Computed values

According to PBE, a neutral bismuth antisite on the germanium site in a sheet of GeBi2Te4 (28-atom simulation cell, biaxially strained in-plane by +3%) has a thickness d from the bottommost to the topmost atom of 11.10 Å, an average outward movement of the atoms coordinating the defect site of 0.195 Å and a maximum host-atom displacement Δr_max of 0.195 Å.
At the PBEsol level, a neutral antimony-site vacancy (6-fold site) in a sheet of Sb2Se3 (cell size N_atoms = 30) shows a thickness d from the bottommost to the topmost atom of 5.800 Å, an average outward movement of the atoms coordinating the defect site of -0.033 Å and a maximum host-atom displacement Δr_max of 0.440 Å.